Simulation summary

PBEsol+DMFT at 600 K with a fixed double counting, paramagnetic gives Lu2Fe4GeSiC2 (Pmma) a calculated paramagnetic-phase band gap from dynamical mean-field theory of 0.0 eV, a mass enhancement m*/m from DFT+DMFT of 1.97, a Sommerfeld parameter γ per f.u. in dynamical mean-field theory (DMFT) of 65.6 mJ/(mol K²), a largest equal-time local moment ⟨m_z²⟩^(1/2) from dynamical mean-field theory (DMFT) of 1.85 Bohr magnetons and a largest screened local moment along one axis from paramagnetic DMFT of 0.70 Bohr magnetons.
PBEsol+DMFT at 600 K with a fixed double counting, paramagnetic predicts that Ti3Cr3SnGeSi (P-6) (double counting: fixed, bands: pbesol, kelvin: 600) has a calculated paramagnetic-phase band gap from dynamical mean-field theory of 0.0 eV, a mass enhancement m*/m from DFT+DMFT of 2.53, a Sommerfeld parameter γ per f.u. in dynamical mean-field theory (DMFT) of 94.6 mJ/(mol K²), a DMFT local moment m<sub>loc</sub> on long timescales of 1.59 Bohr magnetons and a DMFT local moment μ<sub>loc</sub> (instantaneous) of 2.56 Bohr magnetons.
r²SCAN+DMFT at 600 K with a fixed double counting, paramagnetic gives Fe<sub>7</sub>AlN<sub>2</sub> (Fm-3m) (double counting: fixed, bands: r2scan, kelvin: 600) a calculated paramagnetic-phase band gap from dynamical mean-field theory of 0.0 eV, a largest screened local moment along one axis from paramagnetic DMFT of 2.61 Bohr magnetons and a largest equal-time local moment ⟨m_z²⟩^(1/2) from dynamical mean-field theory (DMFT) of 2.84 Bohr magnetons.
r²SCAN+DMFT at 600 K with a fixed double counting, paramagnetic gives CoPd<sub>5</sub>Ge<sub>3</sub> (Pmm2) (double counting: fixed, bands: r2scan, kelvin: 600) a calculated paramagnetic-phase band gap from dynamical mean-field theory of 0.0 eV, a largest screened local moment along one axis from paramagnetic DMFT of 1.55 Bohr magnetons and a largest equal-time local moment ⟨m_z²⟩^(1/2) from dynamical mean-field theory (DMFT) of 1.83 Bohr magnetons.
PBEsol+DMFT at 600 K with a fixed double counting, paramagnetic gives Fe<sub>8</sub>Sn (R-3) (double counting: fixed, bands: pbesol, kelvin: 600) a calculated paramagnetic-phase band gap from dynamical mean-field theory of 0.0 eV, a largest screened local moment along one axis from paramagnetic DMFT of 1.97 Bohr magnetons and a largest equal-time local moment ⟨m_z²⟩^(1/2) from dynamical mean-field theory (DMFT) of 2.43 Bohr magnetons.
r²SCAN+DMFT at 600 K with a fixed double counting, paramagnetic gives MoMnRh<sub>6</sub> (P-6m2) (double counting: fixed, bands: r2scan, kelvin: 600) a calculated paramagnetic-phase band gap from dynamical mean-field theory of 0.0 eV, a DMFT local moment m<sub>loc</sub> on long timescales of 3.41 Bohr magnetons and a DMFT local moment μ<sub>loc</sub> (instantaneous) of 3.64 Bohr magnetons.
r²SCAN+DMFT at 600 K with a fixed double counting, paramagnetic gives LiCd<sub>3</sub>Co<sub>4</sub>Mn<sub>8</sub>S<sub>16</sub> (P-4m2) (double counting: fixed, kelvin: 600) a calculated paramagnetic-phase band gap from dynamical mean-field theory of 0.0 eV, a largest screened local moment along one axis from paramagnetic DMFT of 4.36 Bohr magnetons and a largest equal-time local moment ⟨m_z²⟩^(1/2) from dynamical mean-field theory (DMFT) of 4.43 Bohr magnetons.
PBEsol+DMFT at 600 K with a fixed double counting, paramagnetic predicts that Cr<sub>6</sub>Ga<sub>2</sub>GeCN<sub>2</sub> (R-3m) has a calculated paramagnetic-phase band gap from dynamical mean-field theory of 0.0 eV, a DMFT local moment μ<sub>loc</sub> (instantaneous) of 3.84 Bohr magnetons and a DMFT local moment m<sub>loc</sub> on long timescales of 3.60 Bohr magnetons.
PBEsol+DMFT at 600 K with a fixed double counting, paramagnetic gives Ti<sub>4</sub>Mn<sub>6</sub>AlGe (I4mm) a calculated paramagnetic-phase band gap from dynamical mean-field theory of 0.0 eV, a mass enhancement m*/m from DFT+DMFT of 2.60, a Sommerfeld parameter γ per f.u. in dynamical mean-field theory (DMFT) of 123.2 mJ/(mol K²), a largest equal-time local moment ⟨m_z²⟩^(1/2) from dynamical mean-field theory (DMFT) of 2.56 Bohr magnetons and a largest screened local moment along one axis from paramagnetic DMFT of 1.80 Bohr magnetons.
PBEsol+DMFT at 600 K with a fixed double counting, paramagnetic gives Mn4NiSi5 (P212121) (double counting: fixed, bands: pbesol, kelvin: 600) a calculated paramagnetic-phase band gap from dynamical mean-field theory of 0.0 eV, a mass enhancement m*/m from DFT+DMFT of 1.95, a Sommerfeld parameter γ per f.u. in dynamical mean-field theory (DMFT) of 48.6 mJ/(mol K²), a largest screened local moment along one axis from paramagnetic DMFT of 0.92 Bohr magnetons and a largest equal-time local moment ⟨m_z²⟩^(1/2) from dynamical mean-field theory (DMFT) of 2.07 Bohr magnetons.
PBEsol+DMFT at 600 K with a fixed double counting, paramagnetic predicts that Ti<sub>3</sub>ZnN (Cmcm) has a calculated paramagnetic-phase band gap from dynamical mean-field theory of 0.0 eV, a mass enhancement m*/m from DFT+DMFT of 1.18, a Sommerfeld parameter γ per f.u. in dynamical mean-field theory (DMFT) of 11.1 mJ/(mol K²), a largest equal-time local moment ⟨m_z²⟩^(1/2) from dynamical mean-field theory (DMFT) of 1.62 Bohr magnetons and a largest screened local moment along one axis from paramagnetic DMFT of 0.15 Bohr magnetons.
PBEsol+DMFT at 600 K with a fixed double counting, paramagnetic predicts that Nb8Mn12Be3Zn (P2/m) (double counting: fixed, bands: pbesol, kelvin: 600) has a calculated paramagnetic-phase band gap from dynamical mean-field theory of 0.0 eV, a mass enhancement m*/m from DFT+DMFT of 1.53, a Sommerfeld parameter γ per f.u. in dynamical mean-field theory (DMFT) of 97.8 mJ/(mol K²), a largest screened local moment along one axis from paramagnetic DMFT of 0.60 Bohr magnetons and a largest equal-time local moment ⟨m_z²⟩^(1/2) from dynamical mean-field theory (DMFT) of 2.06 Bohr magnetons.
r²SCAN+DMFT at 600 K with a fixed double counting, paramagnetic gives Hf<sub>6</sub>CrMn<sub>3</sub>Ga<sub>2</sub>N<sub>2</sub> (Imma) a calculated paramagnetic-phase band gap from dynamical mean-field theory of 0.0 eV, a DMFT local moment μ<sub>loc</sub> (instantaneous) of 2.38 Bohr magnetons and a DMFT local moment m<sub>loc</sub> on long timescales of 1.16 Bohr magnetons.
r²SCAN+DMFT at 600 K with a fixed double counting, paramagnetic gives Sc<sub>2</sub>Fe<sub>3</sub>Ru (P6<sub>3</sub>/mmc) (double counting: fixed, bands: r2scan, kelvin: 600) a calculated paramagnetic-phase band gap from dynamical mean-field theory of 0.0 eV, a largest screened local moment along one axis from paramagnetic DMFT of 1.00 Bohr magnetons and a largest equal-time local moment ⟨m_z²⟩^(1/2) from dynamical mean-field theory (DMFT) of 2.04 Bohr magnetons.
r²SCAN+DMFT at 600 K with a fixed double counting, paramagnetic gives TiV<sub>4</sub>W<sub>3</sub> (P-4m2) (double counting: fixed, bands: r2scan, kelvin: 600) a calculated paramagnetic-phase band gap from dynamical mean-field theory of 0.0 eV, a mass enhancement m*/m from DFT+DMFT of 1.22 and a largest screened local moment along one axis from paramagnetic DMFT of 0.38 Bohr magnetons.
PBEsol+DMFT at 600 K with a fixed double counting, paramagnetic predicts that Ti<sub>6</sub>CrTe (Pm-3) (double counting: fixed, bands: pbesol, kelvin: 600) has a calculated paramagnetic-phase band gap from dynamical mean-field theory of 0.0 eV, a mass enhancement m*/m from DFT+DMFT of 1.71, a Sommerfeld parameter γ per f.u. in dynamical mean-field theory (DMFT) of 64.5 mJ/(mol K²), a DMFT local moment m<sub>loc</sub> on long timescales of 1.94 Bohr magnetons and a DMFT local moment μ<sub>loc</sub> (instantaneous) of 2.84 Bohr magnetons.
PBEsol+DMFT at 600 K with a fixed double counting, paramagnetic predicts that Sc<sub>2</sub>Mn<sub>3</sub>Co (Cmcm) (double counting: fixed, bands: pbesol, kelvin: 600) has a calculated paramagnetic-phase band gap from dynamical mean-field theory of 0.0 eV, a largest screened local moment along one axis from paramagnetic DMFT of 2.13 Bohr magnetons and a largest equal-time local moment ⟨m_z²⟩^(1/2) from dynamical mean-field theory (DMFT) of 2.83 Bohr magnetons.
PBEsol+DMFT at 600 K with a fixed double counting, paramagnetic gives Cr2InC (P63/mmc) (double counting: fixed, bands: pbesol, kelvin: 600) a calculated paramagnetic-phase band gap from dynamical mean-field theory of 0.0 eV, a mass enhancement m*/m from DFT+DMFT of 2.10, a Sommerfeld parameter γ per f.u. in dynamical mean-field theory (DMFT) of 29.5 mJ/(mol K²), a largest screened local moment along one axis from paramagnetic DMFT of 1.00 Bohr magnetons and a largest equal-time local moment ⟨m_z²⟩^(1/2) from dynamical mean-field theory (DMFT) of 2.26 Bohr magnetons.
PBEsol+DMFT at 600 K with a fixed double counting, paramagnetic gives Ti5Mn3Co2 (R-3m) (double counting: fixed, bands: pbesol, kelvin: 600) a calculated paramagnetic-phase band gap from dynamical mean-field theory of 0.0 eV, a mass enhancement m*/m from DFT+DMFT of 1.28, a Sommerfeld parameter γ per f.u. in dynamical mean-field theory (DMFT) of 15.1 mJ/(mol K²), a DMFT local moment m<sub>loc</sub> on long timescales of 0.23 Bohr magnetons and a largest equal-time local moment ⟨m_z²⟩^(1/2) from dynamical mean-field theory (DMFT) of 1.83 Bohr magnetons.
r²SCAN+DMFT at 600 K with a fixed double counting, paramagnetic gives Ti<sub>6</sub>Sn<sub>2</sub>O (I4/mmm) a calculated paramagnetic-phase band gap from dynamical mean-field theory of 0.0 eV, a mass enhancement m*/m from DFT+DMFT of 1.38, a DMFT local moment μ<sub>loc</sub> (instantaneous) of 1.65 Bohr magnetons and a DMFT local moment m<sub>loc</sub> on long timescales of 0.32 Bohr magnetons.
r²SCAN+DMFT at 600 K with a fixed double counting, paramagnetic gives Heusler Ni<sub>2</sub>FeSn (double counting: fixed, bands: r2scan, kelvin: 600) a calculated paramagnetic-phase band gap from dynamical mean-field theory of 0.0 eV, a largest screened local moment along one axis from paramagnetic DMFT of 2.52 Bohr magnetons and a largest equal-time local moment ⟨m_z²⟩^(1/2) from dynamical mean-field theory (DMFT) of 2.72 Bohr magnetons.
PBEsol+DMFT at 600 K with J = 1 eV, paramagnetic gives Ba<sub>2</sub>CrS<sub>4</sub> (Pnma) (j: 1.0, double counting: following, bands: pbesol, kelvin: 600) a calculated paramagnetic-phase band gap from dynamical mean-field theory of 0.3 eV, a largest screened local moment along one axis from paramagnetic DMFT of 2.33 Bohr magnetons and a largest equal-time local moment ⟨m_z²⟩^(1/2) from dynamical mean-field theory (DMFT) of 2.76 Bohr magnetons.
PBEsol+DMFT at 600 K with a fixed double counting, paramagnetic gives Mn2VGa (Fm-3m) (double counting: fixed, kelvin: 600) a calculated paramagnetic-phase band gap from dynamical mean-field theory of 0.0 eV, a mass enhancement m*/m from DFT+DMFT of 2.00, a Sommerfeld parameter γ per f.u. in dynamical mean-field theory (DMFT) of 24.5 mJ/(mol K²), a largest screened local moment along one axis from paramagnetic DMFT of 0.90 Bohr magnetons and a largest equal-time local moment ⟨m_z²⟩^(1/2) from dynamical mean-field theory (DMFT) of 2.16 Bohr magnetons.
PBEsol+DMFT at 600 K with U = 3 eV, paramagnetic predicts that SrVN<sub>2</sub> (P4/nmm) (u: 3.0, double counting: following, bands: pbesol, kelvin: 600) has a calculated paramagnetic-phase band gap from dynamical mean-field theory of 0.0 eV, a mass enhancement m*/m from DFT+DMFT of 2.56, a Sommerfeld parameter γ per f.u. in dynamical mean-field theory (DMFT) of 20.4 mJ/(mol K²), a largest screened local moment along one axis from paramagnetic DMFT of 0.74 Bohr magnetons and a largest equal-time local moment ⟨m_z²⟩^(1/2) from dynamical mean-field theory (DMFT) of 1.70 Bohr magnetons.